When PtIrRuV (Pmmm) is calculated with MACE-MPA-0 (machine-learned potential) (remark: without LO-TO splitting), the maximum zone-center phonon frequency (no LO-TO splitting) is 196 cm-1.